Simulation summary

r2SCAN run on Zr2SiN(10-11) (No. 194) finished: surface energy γ = 1.6 J m⁻²
r²SCAN+rVV10 run on Bi4Au2Sr(100) (No. 136) finished: surface energy γ = 0.5 J m⁻²
G0W0 from r²SCAN run on TiScNaO4 (No. 26), start: r²SCAN finished: G0W0-corrected r2SCAN minimum direct band gap = 4.73 eV, direct QP gap minus fundamental QP gap (G_0W_0 from r2SCAN) = 0.02 eV
HSE06 run on Al5InSr5 (No. 187) finished: calculated VBM–CBM gap = 0.0 eV
r2SCAN run on Al2InNi5(101) (No. 139), treated as non-magnetic finished: E_vac − EF = 4.5 eV
RPBE run on Au4Pd4Zr(301) (No. 139) finished: DFT-RPBE adsorption energy Ead of molecularly adsorbed H2S = -0.45 eV
r²SCAN+rVV10 run on NaTbCdTe3 (Cmcm), (010) surface (remark: 4f levels left out) finished: χ (semilocal DFT) = 2.70 eV, VBM depth below vacuum (semi-local functional) = 4.43 eV
r2SCAN run on Ga8Cu3Lu3(100) (No. 71) finished: surface energy γ = 1.2 J m⁻²
a fit to the RPA's screening (on r²SCAN's bands) run on InSbS (C2/m) finished: screening parameter μ = 1.17 Å⁻¹
r²SCAN+rVV10 run on HoTlS2 (No. 166) finished: E_f = -1.7 eV atom⁻¹
r2SCAN run on Th2Ge (No. 140) finished: minimum swap energy ΔE_swap over pairs of unlike atoms = 3.41 eV
r²SCAN+rVV10 run on GaCdCuS3 (No. 9) finished: magnetization M = 0.0 μ_B/atom